Computed values

The band of the antisymmetric deformation of CH3 bonded to Si (6 modes per cell) at the reacting site before the step O-SiMe3* + BCl3 → O-BCl2* + SiMe3Cl (earlier: SiMe3(NMe2) binds at O-H and loses NMe2 as HNMe2) on α-cristobalite SiO2(101) with 4.9 single silanols per nm² (1.6 nm² cell) was studied in rev-vdW-DF2 (remark: such values missed their lab check in r2SCAN+rVV10), where its intensity-weighted average harmonic wavenumber equals 1414 cm^-1.